When Rb2NaAl3F12 (space group R-3m) is calculated with r2SCAN, the electron mass (in the ab plane) is 0.54 m_e and the electron mass (along c) is 0.56 m_e.
We ran r2SCAN+rVV10 on AgMgBr3 (space group P-31m) and found that its electron mass (in the ab plane) is 0.31 m_e and its electron mass (along c) is 0.44 m_e.
When Ag2F8HfK (space group P-1) is calculated with r2SCAN, the electron mass (at 13° from [101]) is 13 m_e and the electron mass (at 13° from the normal to the ac plane) is 44 m_e.
When Au2BaGeSSe3 (space group P1) is calculated with r2SCAN+rVV10, the electron mass (at 10° from [01−1]) is 0.40 m_e, the electron mass (at 13° from a) is 0.46 m_e and the electron mass (at 8° from [1−1−1]) is 0.58 m_e.
When Br2Cl4TiTl2 (space group C2/m) is calculated with r2SCAN+rVV10, the electron mass (at 2° from the normal to the bc plane) is 1.4 m_e, the electron mass (along b) is 2.9 m_e and the electron mass (at 2° from c) is 2.9 m_e.
We ran r2SCAN+rVV10 on AgAlIn4Te8 (space group P-42m) and found that its electron mass (in the ab plane) is 0.16 m_e and its electron mass (along c) is 0.24 m_e.
We ran r2SCAN on Sr2AgNpO6 (space group C2/m) and found that its electron mass (along b) is 1.8 m_e and its electron mass (along c) is 13 m_e.
When NaTl2TiCl6 (space group P-1) is calculated with r2SCAN+U+rVV10, the electron mass (at 3° from a) is 3.1 m_e and the electron mass (at 3° from b) is 8.4 m_e.
When GeI4KRb (space group I4mm) is calculated with r2SCAN+rVV10, the electron mass (in the ab plane) is 0.12 m_e and the electron mass (along c) is 13 m_e.
When C16H14OS (space group Pc) is calculated with r2SCAN+rVV10, the electron mass (at 3° from the normal to the bc plane) is 2.4 m_e, the electron mass (along b) is 7.1 m_e and the electron mass (at 3° from c) is 33 m_e.
We ran r2SCAN on Ba2O5Sb2 (space group Pnma) and found that its electron mass (along c) is 0.25 m_e, its electron mass (along b) is 3.8 m_e and its electron mass (along a) is 12 m_e.
When Ba3PtO4 (space group I4/mmm) is calculated with r2SCAN, the electron mass (in the ab plane) is 1.6 m_e and the electron mass (along c) is 0.32 m_e.